Calculated properties

Within RPBE//r2SCAN+rVV10, a full inhibitor layer of thiophene (bound by thiophene → C4H4S*) on bare Ru(0001) (1.57 nm² cell, 2.5 molecules per nm²) (remark: r2SCAN+rVV10 missed its lab check on layers' densities and losses; a denser layer of further products may form) is found to have a mean ΔE$_{r}$ per molecule of -1.52 eV and a reaction energy for reinstating the most weakly bound molecule in the layer of -0.23 eV. Within r2SCAN+rVV10 with HSE06 band edges, a silicon-for-selenium substitution (SiSe) in As$_{2}$Se$_{3}$ [C2/m] (at the 4i position with 3 As nearest neighbours, average bond length 2.64 Å, under the growth conditions giving the lowest formation energy, Δμ(Si) = -1.1 eV, Δμ(Se) = -0.2 eV vs. the elemental references) (remark: not checked against measurements) is found to have a defect formation energy of the 0 charge state for E$_{F}$ at the valence band edge of 2.46 eV, a defect formation energy of the -1 charge state for E$_{F}$ at the valence band edge of 3.15 eV, a defect formation energy of the -2 charge state for E$_{F}$ at the valence band edge of 3.27 eV and a defect formation energy E^f for a mid-gap Fermi level of 2.21 eV. Within r2SCAN+rVV10, Ru_3 on clean IrO$_{2}$(110) (adsorbed without reacting with the surface) (remark: this method missed its lab check; the thin slab distorts) is found to have an energy of the heaped or upright form less the flat-lying form of 1.12 eV. Within r2SCAN ΔSCF, a pair made of a tin-for-hafnium substitution and an interstitial nitrogen atom (Sn$_\text{Hf}$–N$_\text{i}$) in monoclinic HfO$_{2}$ [P2$_{1}$/c] (charge -3, on the O site with 3 Hf at 2.04 to 2.14 Å, atom: O with 2 Hf at 2.03 Å, 1 Sn at 2.04 Å, 1 O at 2.41 Å and 1 N at 2.45 Å, 2.0 Å from the defect) (remark: such values missed their lab check) is found to have an O 1s core-level shift relative to the same site in the perfect crystal of -0.79 eV, an O 1s core-level binding energy shift relative to the average over O sites in the perfect crystal of -1.03 eV, an O 1s BE shift due to initial-state effects, relative to the same lattice site in the pristine bulk of -0.73 eV and a final-state contribution to the O 1s core-level shift relative to the same site in the perfect crystal of -0.06 eV. Within rev-vdW-DF2, Zn4 cluster adsorbed on Si(111) with 1 ML H (H to top Si atom ratio of 1:1) (most stable cluster geometry obtained, surface reaction not included) (remark: the same calculation in r2SCAN+rVV10 missed its lab check) is found to have an island binding energy per atom with respect to well-separated adatoms (> 0 if bound) of 0.14 eV, a ΔE for detaching one adatom to infinite separation on the surface of 0.30 eV, an energy per atom relative to the bulk metal of 0.86 eV, a per-atom atomization energy of the supported cluster, to free atoms and the bare surface of 0.25 eV and a fragmentation energy into adsorbed clusters of 2 and 2 atoms of 0.47 eV. Within ωB97M-V//ωB97X-D3(BJ), the gas-phase dissociation TaO2F⁻ → TaOF⁻ + O (remark: not checked against measurements) is found to have a D(0 K) of 7.69 eV. Hf$_{0.5}$Zr$_{0.5}$O$_{2}$ (polar orthorhombic, Pca2_1) co-doped with Al on 6.25% and Si on 3.12% of cation sites, with charge-compensating vacancies on 1.56% of the O sublattice (zero stress, single Zr$_{15}$Hf$_{14}$Al$_{2}$SiO$_{63}$ SQS, single domain, axis 1 ∥ long axis, axis 3 ∥ P (fluorite reference)) was studied in r2SCAN+rVV10 (remark: the polar phase is strongly distorted), where its electronic (clamped-ion) part of the piezoelectric coefficient e33 equals 0.48 C m⁻², its internal-strain term of e33 equals -2.12 C m⁻² and its C33 (clamped-ion) equals 457 GPa. Within DFT-r2SCAN, an O atom (bonded to 1 Ga and 2 Zn; 2.98 Å from the defect) at interstitial H (charge +1; as a hydroxyl; nearest metals Zn at 2.4 Å, In at 2.4 Å, Zn at 2.6 Å, Ga at 2.7 Å and Zn at 2.9 Å) in amorphous indium gallium zinc oxide with an atomic ratio of In:Ga:Zn = 2:2:1 (remark: not checked against measurements; a learned potential made the glass; without the cell's charged background, about 0.2 eV higher per unit of positive charge; with the core hole its sign may differ) is found to have a ΔE$_{B}$(O 1s, initial state) with respect to the pristine-film O average of 0.25 eV and an initial-state oxygen 1s core-electron binding energy minus that of the same atom without the defect of 0.23 eV.